DFT (PBE) predicts that Er2Ir5B2 [R-3m, No. 166] (remark: 4f moments left out) has a net magnetic moment of 0.00 μB per atom. DFT (r2SCAN) gives YBiAl2O6 [Pmc21] a net magnetic moment of 0.00 μB per atom. DFT (PBE) predicts that antimony(V) oxide [C2/c, No. 15] has a net magnetic moment of 0.00 μB per atom. DFT (r2SCAN) gives BaSrGaTaO6 [F-43m, No. 216] a net magnetic moment of 0.00 μB per atom. DFT (r2SCAN) predicts that Ni5Zn3Al2 [P4/mmm, No. 123] has a net magnetic moment of 0.03 μB per atom. r2SCAN+rVV10 gives TiTeI [P21/m, No. 11] (remark: the magnetic order is undecided) a net magnetic moment of 0.33 μB per atom. DFT (r2SCAN) gives NaMg2InS4 [I-42m, No. 121] a net magnetic moment of 0.00 μB per atom. r2SCAN+U predicts that Ho2V2O7 [Fd-3m, No. 227] (remark: 4f moments left out) has a net magnetic moment of 0.18 μB per atom. DFT (r2SCAN) gives TaV4P5 [P-6m2, No. 187] a net magnetic moment of 0.00 μB per atom. DFT (r2SCAN) gives NaMnInS3 [R3m, No. 160] a net magnetic moment of 0.00 μB per atom. DFT (PBE) gives PrCoSi3 [I4mm, No. 107] (remark: 4f moments left out) a net magnetic moment of 0.00 μB per atom. DFT (r2SCAN) predicts that Ca2FeTcO6 [P21/c, No. 14] has a net magnetic moment of 0.00 μB per atom. DFT (r2SCAN) predicts that HfZrTi4 [P3m1] (remark: the magnetic order is undecided) has a net magnetic moment of 0.07 μB per atom. DFT (PBEsol) gives FeCr2Se5 [Cmcm, No. 63] a net magnetic moment of 0.00 μB per atom. r2SCAN+rVV10 gives BaBiAlS4 [P21/c] a net magnetic moment of 0.00 μB per atom. r2SCAN+U predicts that MgFeF6 [Cmmm, No. 65] has a net magnetic moment of 0.00 μB per atom.